First-principles data

1. cubic InTi3 (space group Fm-3m, cubic), neutral interstitial N atom (N_i), 32-atom cell: DFT (LDA) (remark: doubtful) net spin magnetisation per cell 9.201 μB
2. rhombohedral SnCaO3 (space group R-3, rhombohedral), Pt atom occupying a Ca lattice site (Pt_Ca), 1 in 6: DFT-r2SCAN net spin magnetisation per cell 2 μB, highest spin magnetic moment among all atomic sites 1.325 μB